Formula & Case & Method & Remark & Result \\
\hline
Al_Ti substitutional defect at the 180° DW on (100) in tetragonal PbTiO₃ & a and b constrained to SrTiO₃ substrate values, total defect charge q = -1, defect at x, y, z = (0.5, 0.5, 0.5) in the non-polar parent phase cell, one per 65 Å² of wall area, no bowing or kinks during wall motion & PBEsol on r2SCAN+rVV10 geometries & not checked against measurements; uncorrected for its images' field, which can attract the wall & ΔE‡ of the domain-wall step through the defect, easier direction 0.205 eV; activation energy for the domain wall to step through the defect (harder direction) 0.205 eV; maximum cumulative energy rise as the domain wall passes the defect, easier direction 0.438 eV; overall energy barrier for the domain wall to pass the defect, harder direction 0.439 eV \\
Zr(Hf) substitutional point defect at the 180° domain wall with (010) wall plane in FE orthorhombic Pca2_1 HfO₂ & Pbca-like wall, tetragonal mode reversed, polar layers in registry, charge state 0, defect at (0, 0, 0) in the nonpolar parent cell, one defect per 53 Å² of wall, wall motion with O passing through the cation plane & HSE06 on r2SCAN+rVV10 geometries & not checked against measurements & ΔE‡ of the domain-wall step through the defect, easier direction 0.930 eV; activation energy for the domain wall to step through the defect (harder direction) 0.933 eV; maximum cumulative energy rise as the domain wall passes the defect, easier direction 0.934 eV; overall energy barrier for the domain wall to pass the defect, harder direction 0.935 eV; barrier to domain-wall motion in the defect-free reference, same wall area 0.930 eV \\